Q: What does r2SCAN give for ScZrRuFe (F-43m) (-2.25% biaxial strain in the (001) plane) (remark: without LO-TO splitting)?
A: The highest Γ-point phonon frequency is 284 cm⁻¹.

Task: estimate the r2SCAN result for Cs4Cu3Ag (Pmm2) (+2% biaxial strain in the (001) plane) (remark: without LO-TO splitting).
Answer: highest Γ-point phonon frequency 207 cm⁻¹

Task: estimate the HSE06+D3 result for Be$_2$Cl$_3$I (Cm) (remark: without LO-TO splitting).
Answer: highest Γ-point phonon frequency 672 cm⁻¹

Q: What does PET-MAD-S 1.6 (machine-learned potential) give for MoW$_2$N$_3$ (Cm) (remark: without LO-TO splitting)?
A: The highest Γ-point phonon frequency is 524 cm⁻¹.